| compound | symmetry | system | functional | remark | result | expt. |
|---|---|---|---|---|---|---|
| HfIrMoZr | F-43m, #216 | - | r2SCAN+SOC | - | density of states within about 0.2 eV of the Fermi level 0.805 states/eV per atom; mean Fermi velocity 3.967 10⁵ m/s | - |
| AgAs8Ba4Cu4Li3 | I-42m, #121 | - | r²SCAN | - | calculated band gap 0.00 eV | - |
| Al7In6 | R-3m, #166 | - | GGA-PBEsol | doubtful | density of states within about 0.4 eV of the Fermi level 0.397 states/eV per atom | - |
| Cu2O | P43212 | (101) surface, 7.0 Å film | BEEF-vdW | doubtful: the cells may differ in a second way, such as a distortion that only some of them made, so their differences needn't come from the stated change | electron affinity 4.77 eV | Cu2O (Pn-3m): electron affinity 3.1 eV (approximate value) |
| CrCu2S4 | I-42m, #121 | sheet, 1 layer | rVV10 | - | electron affinity 5.20 eV | - |
| GeMnNi4 | C2/m, #12 | (100) face, 11.2 Å film | GGA-PBEsol | - | density of states within about 0.2 eV of the Fermi level 0.894 states/eV per atom; spin polarisation near the Fermi level 1.31 %; largest spin moment on one atom 2.983 μB | - |
| Mg2Pt2Rh2ScTi | P-42m, #111 | - | r²SCAN | - | density 9.866 g/cm³; mean distance to the nearest neighbour 2.685 Å; lattice constant a 6.387 Å; lattice constant c 6.085 Å; mean distance from Sc to its 14 nearest neighbours 2.906 Å; mean distance from Ti to its 14 nearest neighbours 2.903 Å | - |
| KSnH | P-1 | In substituting for Sn, 1 in 12 | TM | doubtful: it includes the strain energy of another functional's geometry | substitution energy 0.82 eV | - |
| As2GeHf6 | P31m, #157 | neutral As vacancy defect (Vac_As), 27-atom cell | WC | - | density of states within about 0.4 eV of the Fermi level 0.541 states/eV per atom | - |
| CuSn2 | Fm-3m, #225 | - | HSE | - | volume 22.3 Å³ per atom | - |
| tin disulfide | P42/nmc, #137 | - | vdW-DF3-opt2 | - | calculated band gap 0.70 eV | SnS2 (hexagonal, P-3m1): band gap 2.22 eV (300 K) |
| tungsten dinitride | P6422, #181 | (11-20) face, 6.8 Å film | HISS+SOC | - | ionization potential 5.67 eV | - |
| Br4InK3 | I4/mmm, #139 | (100) face, 9.8 Å film | GGA-PBEsol | - | surface energy 0.11 J/m² | - |
| LiO6Sr3Ta | R-3c, #167 | neutral Li vacancy defect (Vac_Li), 44-atom cell | r2SCAN+rVV10 | - | net spin moment of the cell 1 μB; largest spin moment on one atom 0.119 μB | - |
| SrAuP | P-6m2 | (11-20) surface, 6.4 Å film | MS1 | doubtful: the gap is so narrow that the bands may be crossed or inverted | calculated smallest direct gap 0.028 eV | - |
| K2NiF4-type dicalcium silicate | - | substitutional Pd impurity at the Si site (Pd_Si), 1 in 5 | HSE | - | lattice constant a 3.624 Å; lattice constant c 11.66 Å; mean distance from the doped site to its 6 nearest neighbours 1.933 Å; change in volume per atom 3.521 % | - |
| CdSSeZn | Pmm2, #25 | substitutional Ga impurity at the Zn site (Ga_Zn) (site 2 of 3), 1 in 6 | r2SCAN+D4 | - | substitution energy 1.58 eV | - |
| Pb4S3Se | P21/m | (010) surface, 6.3 Å film | HISS+SOC | - | calculated band gap 1.14 eV | - |
| tetragonal triuranium silicide | - | (101) face, 9.7 Å film | HSE | doubtful: it includes the strain energy of another functional's geometry | surface energy 1.80 J/m² | - |
| ClI2Zr | Ama2, #40 | - | HSE06+D3(BJ) | - | density of states within about 0.4 eV of the Fermi level 0.175 states/eV per atom | - |
| Cs3HO8Se2 phase III | - | - | HSE | doubtful: the cell's symmetry or starting geometry may have kept it from a lower structure | calculated widest gap near the Fermi level 6.104 eV; calculated gap between filled and empty levels 6.104 eV | - |
| CsO8S2V | P-3, #147 | neutral vanadium-on-S antisite defect, 36-atom cell | HSE | doubtful | calculated widest gap near the Fermi level 1.546 eV | - |
| chalcopyrite zinc germanium arsenide | - | substitutional Pb impurity at the Ge site (Pb_Ge), 1 in 10 | r2SCAN-L | doubtful: it includes the strain energy of another functional's geometry | substitution energy 0.61 eV | - |
| Co5W | P-62m, #189 | (10-10) face, 7.5 Å film | HSE | doubtful: it includes the strain energy of another functional's geometry | surface energy 1.68 J/m² | - |